We ran r²SCAN on Rh3LaO6 in Pnma and found that its crystal density is 7.64 g/cm³, its signed distance to the hull of all other phases (positive above) is 8 meV atom⁻¹ and its cohesive energy (E_coh) is 5.36 eV atom⁻¹.
We ran r2SCAN with independent particles and HSE06's gap, where absorption reaches 1 per μm on ReRb3O5 in P-1 (gap: HSE06, wavelength: 589, thickness: 500) and found that its absorption onset (α = 1 μm⁻¹) is 4.49 eV.
In the lab, IrPSe (P213) shows a density of 10.3 g/cm³ (pyrite type, 298 K, ordered, X-ray density). We ran r2SCAN+rVV10 on IrPSe in P213 and found that its crystal density is 10.21 g/cm³, its signed distance to the hull of all other phases (positive above) is 17 meV atom⁻¹ and its cohesive energy (E_coh) is 5.36 eV atom⁻¹.
Measurements on Ba0.5Sr0.5TiO3 (alloy, Pm-3m) find an optical gap of 3.05 eV (film, spin-coated at 5500 rpm on Si(100), annealed 850 C, reflectance Tauc plot). We ran HSE on ordered Ba0.5Sr0.5TiO3 in R3m and found that its computed E_gap is 3.60 eV.
We ran DD-r2SCANH on KNa5O6 in Amm2 and found that its computed E_gap is 6.78 eV.
When Mn7Co3O11 in P1 is calculated with Boltzmann equation in r2SCAN+U (remark: without scattering by spins), the r2SCAN+U Boltzmann-transport phonon thermal conductivity anisotropy factor (highest/lowest direction) at T = 300 K is 1.28, the lattice thermal conductivity along the least conductive direction at 300 K (BTE, r2SCAN+U) is 3.29 W m-1 K-1 and the isotropically averaged lattice contribution to the thermal conductivity at 300 K (DFT+U, r2SCAN functional) is 3.68 W m-1 K-1.
We ran r²SCAN on Mo2Ga2C in P63/mmc and found that its λ × mean-squared phonon energy from r2SCAN (SOC correction included, if any) is 403 meV² and its logarithmic average phonon frequency ω_log in r2SCAN, including any spin-orbit correction is 23.3 meV.
We ran r²SCAN on InIr2P (102) in Pmmn and found that its work function φ is 4.76 eV.
When W2BaLi2O8 (100) in C2/c is calculated with r²SCAN, the γ_surf is 0.27 J/m2.
When AuCuZr2Hf2 (110) in Cmmm is calculated with r²SCAN, the γ_surf is 1.86 J/m2.
We ran HSE on CuLi2NaH4 in I-42m and found that its atomic volume is 10.0 A^3/atom.
We ran r2SCAN+U, with HSE06's ε∞ on FeCaSbO5 in C2/c and found that its ε(0) is 13.1.